Q: What does PBEsol on rescaled r²SCAN geometries give for the Zr-F pair (Zr on Cu's site and F on Cu's site) in Cu (Fm-3m) (supercell with 108 lattice sites) (remark: not checked against measurements; the interaction reaches far, so further shells and periodic images may matter; only an order of magnitude, with no vibrational entropy)?
A: The common logarithm of the equilibrium pair formation constant at 100 °C (pairs over the product of unbound solutes, each normalised per host atom, at infinite dilution) is 12.8 and the common logarithm of the equilibrium pair formation constant at 400 °C (pairs over the product of unbound solutes, each normalised per host atom, at infinite dilution) is 7.1.

Task: estimate the r2SCAN result for the Mn-C pair (Mn on Al's site and C off-centre on a vacant Ni site) in AlNi (Pm-3m) (CsCl-type structure, 108-site supercell) (remark: not checked against measurements; the lone C has another site of nearly the same energy; may include binding to the vacancy beside C; only an order of magnitude, with no vibrational entropy).
Answer: common logarithm of the equilibrium pair formation constant at 100 °C (pairs over the product of unbound solutes, each normalised per host atom, at infinite dilution) 9.1 and common logarithm of the equilibrium pair formation constant at 400 °C (pairs over the product of unbound solutes, each normalised per host atom, at infinite dilution) 5.5

Task: estimate the PBEsol on rescaled r²SCAN geometries result for the Ti-P pair (Ti on Ru's site and P on Ru's site) in Ru (P63/mmc) (supercell with 96 lattice sites) (remark: not checked against measurements; the interaction reaches far, so further shells and periodic images may matter; only an order of magnitude, with no vibrational entropy).
Answer: common logarithm of the equilibrium pair formation constant at 100 °C (pairs over the product of unbound solutes, each normalised per host atom, at infinite dilution) 3.5 and common logarithm of the equilibrium pair formation constant at 400 °C (pairs over the product of unbound solutes, each normalised per host atom, at infinite dilution) 2.4